DFT results

B1 niobium monocarbide, uniaxial strain ∥ [111]: +2.25%, transverse dimensions constant
functional: optB88-vdW
lowest optical phonon at the zone centre (negative if imaginary): 483.2 cm⁻¹

calcium magnesium selenide (CaMg$_{3}$Se$_{4}$) (Cm), pressure: 3 GPa
functional: r²SCAN
lowest optical phonon at the zone centre (negative if imaginary): 64.75 cm⁻¹
mean electronic relative permittivity: 4.620
long-wavelength refractive index (mean over directions): 2.149

Ca3AuN (Pm-3m)
functional: r²SCAN
lowest optical phonon at the zone centre (negative if imaginary): 68.36 cm⁻¹

nickel disilicide (Fm$\bar{3}$m)
functional: vdW-DF3-opt2
lowest optical phonon at the zone centre (negative if imaginary): 299.0 cm⁻¹

barium rhodium boride (BaRh$_{3}$B$_{2}$) (P6/mmm), (0001) biaxial strain, ε = +2%
functional: r²SCAN
lowest optical phonon at the zone centre (negative if imaginary): 78.45 cm⁻¹

lead dioxide (I4$_{1}$/amd), (100) biaxial strain, ε = -3%
functional: r²SCAN
lowest optical phonon at the zone centre (negative if imaginary): 79.16 cm⁻¹

BaAg4As2 (R-3m)
functional: PET-OMat-S (machine-learned potential)
lowest optical phonon at the zone centre (negative if imaginary): 39.08 cm⁻¹

Ca$_{2}$BN$_{2}$I (R$\bar{3}$m)
functional: GGA-PBEsol
lowest optical phonon at the zone centre (negative if imaginary): 73.71 cm⁻¹
mean lattice thermal conductivity at 300 K: 5.354 W/(m K)
lattice thermal conductivity across the c axis at 300 K: 6.577 W/(m K)
lattice thermal conductivity along the c axis at 300 K: 2.908 W/(m K)
mean lattice thermal conductivity at 300 K with a single isotope of each element: 5.410 W/(m K)

TaCu2In (Fm-3m), +1% biaxial strain in the (110) plane
functional: GGA-PBEsol
lowest optical phonon at the zone centre (negative if imaginary): 130.9 cm⁻¹

Al$_{3}$N$_{2}$P (P3m1)
functional: rev-vdW-DF2
lowest optical phonon at the zone centre (negative if imaginary): 126.2 cm⁻¹

TaTiSiC3 (P3m1)
functional: PET-OMat-S (machine-learned potential)
lowest optical phonon at the zone centre (negative if imaginary): 88.65 cm⁻¹

Zr$_{5}$Ru intermetallic (Cmmm)
functional: PET-OMat-S (machine-learned potential)
lowest optical phonon at the zone centre (negative if imaginary): 77.88 cm⁻¹

beryllium cadmium telluride (BeCd$_{2}$Te$_{3}$) (P3m1), +2.4% (0001) biaxial strain, out-of-plane dimension fixed
functional: GGA-PBEsol
lowest optical phonon at the zone centre (negative if imaginary): 21.99 cm⁻¹

V$_{2}$ZnCu intermetallic (P4mm)
functional: GGA-PBEsol
lowest optical phonon at the zone centre (negative if imaginary): 175.0 cm⁻¹

cubic perovskite MoBaO$_{3}$
functional: HSE
lowest optical phonon at the zone centre (negative if imaginary): 143.7 cm⁻¹

Pd$_{2}$Cu$_{2}$Zn intermetallic (I4/mmm), cell parameters taken from Pd$_{2}$Au$_{2}$Zn
functional: HSE
lowest optical phonon at the zone centre (negative if imaginary): 65.93 cm⁻¹

LaPd$_{5}$Al$_{2}$ intermetallic (I4/mmm)
functional: r²SCAN
lowest optical phonon at the zone centre (negative if imaginary): 76.73 cm⁻¹

LuHAt$_{2}$ (P6$_{3}$/mmc)
functional: rVV10
lowest optical phonon at the zone centre (negative if imaginary): 11.92 cm⁻¹

Ga3AlPAs3 (Amm2), +0.75% biaxial strain in the (001) plane
functional: GGA-PBEsol
lowest optical phonon at the zone centre (negative if imaginary): 60.27 cm⁻¹

indium aluminum gallium telluride (In$_{2}$AlGaTe$_{4}$) (I$\bar{4}$2m)
functional: HSE
lowest optical phonon at the zone centre (negative if imaginary): -26.13 cm⁻¹

HfCo$_{2}$Ag intermetallic (P4/mmm)
functional: BEEF-vdW
lowest optical phonon at the zone centre (negative if imaginary): 114.7 cm⁻¹

AuAg$_{4}$ intermetallic (I4/m), pressure: 10 GPa
functional: GGA-PBEsol
lowest optical phonon at the zone centre (negative if imaginary): 109.4 cm⁻¹

PtAg$_{3}$ intermetallic (Pm$\bar{3}$m), ε_[001] = +1%, uniaxial
functional: EAM (force field)
lowest optical phonon at the zone centre (negative if imaginary): 98.94 cm⁻¹

HgBaAsH (P4/nmm)
functional: PET-MAD-S 1.6 (machine-learned potential)
lowest optical phonon at the zone centre (negative if imaginary): 39.78 cm⁻¹